compound	system	theory	remark	result
Ta at the coincidence interface of Cu(111) with C-terminated 3C-SiC(-1-1-1)	substituting for Cu 0.5 Å from the interface plane, one solute atom per 0.72 nm², matched at 13:9 surface cells, rotated by 13.9°, SiC strained by -1.4% and -1.4%	r2SCAN	not checked against measurements; an idealized interface, with no sites tried inside the SiC	segregation energy from a substitutional site in bulk Cu (negative if bound) -1.22 eV
chromium at the coincidence-lattice interface of copper (111) with the nitrogen-terminated (0001) face of WC-type TaN	1 solute per 0.66 nm², 4:3 surface unit cell match, twist angle 30°, TaN strain -0.6% and -0.6%	r2SCAN	not checked against measurements; an idealized interface, with no sites tried inside the TaN; the two sides sheared, so it depends on the coverage	segregation energy from a substitutional site in bulk Cu (negative if bound) (most stable site) -1.31 eV
Ni-doped Σ7(111) twist grain boundary in fcc Cu	one solute per 1.16 nm² of GB, occupying the Cu site that is most compressed	r2SCAN	this method missed its lab check	segregation energy from a substitutional site in bulk Cu (negative if bound) 0.02 eV
Ir segregated to the coincidence interface between Cu(111) and Ru(0001)	Cu-site substitution 3.2 Å from the interfacial plane, one impurity atom per 0.72 nm², supercell of 13:12 surface unit cells, 16.1° in-plane rotation, -2.7% and -2.7% strain applied to Ru	r2SCAN	not checked against measurements; an idealized interface, with no sites tried inside the Ru	segregation energy from a substitutional site in bulk Cu (negative if bound) 0.07 eV